Q: What does r2SCAN+rVV10 give for ordered PbS0.5Se0.5(110) in P4/mmm, #123 (11.9 Å film) (remark: doubtful: it includes the strain energy of another functional's geometry)?
A: The specific surface energy is 0.4 J/m².

Task: estimate the EAM (force field) result for the (100) surface of TaW in Cmmm (6.4 Å film).
Answer: specific surface energy 2.7 J/m²

Q: What does EAM (force field) give for CoNi(10-10) in R-3m, #166 (5.6 Å film)?
A: The specific surface energy is 2.1 J/m².

Q: What does MACE-MPA-0 (machine-learned potential) give for CoNi2Si6(10-10) in P-3m1, #164 (6.6 Å film)?
A: The specific surface energy is 1.4 J/m².

Task: estimate the PBEsol result for ordered Hf0.5Zr0.5N(010) in C2/m, #12 (6.4 Å film).
Answer: specific surface energy 3.0 J/m²

Task: estimate the PET-OMAD-S (machine-learned potential) result for Zr3Ga2(100) in P4/mbm, #127 (3.6 Å film).
Answer: specific surface energy 2.1 J/m²

Task: estimate the PBEsol result for rock-salt PbTe(001) in Fm-3m, #225 (16.1 Å film).
Answer: specific surface energy 0.2 J/m²

Task: estimate the PBEsol result for the (11-20) surface of GaBAsSb in R3m (3.8 Å film).
Answer: specific surface energy 0.7 J/m²

Task: estimate the PBEsol result for orthorhombic RuB2(100) (5.7 Å film).
Answer: specific surface energy 2.9 J/m²

Q: What does PBE give for the (11-20) surface of WMoN2 in P63/mmc (4.2 Å film) (remark: doubtful: it includes the strain energy of another functional's geometry)?
A: The specific surface energy is 2.4 J/m².

Task: estimate the LDA result for B1 InN(001) (7.0 Å film) (remark: doubtful: it includes the strain energy of another functional's geometry).
Answer: specific surface energy 1.1 J/m²

Q: What does PW91 give for InScNBi(11-20) in P3m1, #156 (5.3 Å film) (remark: doubtful: it includes the strain energy of another functional's geometry)?
A: The specific surface energy is -0.1 J/m².

Q: What does PBE give for PdNiBi2(11-20) in P-3m1, #164 (8.4 Å film) (remark: doubtful: it includes the strain energy of another functional's geometry)?
A: The specific surface energy is 0.8 J/m².

Q: What does PBE give for the (001) surface of CoNi3Si4 in P21/m (7.7 Å film)?
A: The specific surface energy is 1.9 J/m².

Q: What does WC give for the (100) surface of Pt2GaSb in Pmn21 (7.6 Å film) (remark: doubtful: it includes the strain energy of another functional's geometry)?
A: The specific surface energy is 1.3 J/m².

Q: What does PET-OMat-S (machine-learned potential) give for ordered Hf0.5Zr0.5(11-20) in P-6m2, #187 (6.4 Å film)?
A: The specific surface energy is 1.8 J/m².